Computed values

the zirconium beryllium boride Zr3BeB5 (R32, rhombohedral) was studied in r2SCAN, where its total magnetic moment per atom equals 0.0 μB/atom.
Within HSE06, BBiMgO6Si (P21/c, monoclinic) is found to have a total magnetic moment per atom of 0.0 μB/atom.
the lithium copper gallium silicide Li8Cu16GaSi7 (Fm-3m, cubic) was studied in r2SCAN, where its total magnetic moment per atom equals 0.0 μB/atom.
BrRhS (Pmmn, orthorhombic) was studied in rev-vdW-DF2, where its total magnetic moment per atom equals 0.0 μB/atom.
Within r2SCAN+rVV10, As2Ga10SiTe13Zn2 (P1, triclinic) is found to have a total magnetic moment per atom of 0.0 μB/atom.
KV6S8 (P-6) was studied in r2SCAN, where its total magnetic moment per atom equals 0.0 μB/atom.
Within r2SCAN+rVV10, AgCsSiTe3 (C2/m, monoclinic) is found to have a total magnetic moment per atom of 0.0 μB/atom.
the zinc gallium telluride Zn2Ga2Te3 (I41/amd, tetragonal) was studied in r2SCAN+rVV10, where its total magnetic moment per atom equals 0.0 μB/atom.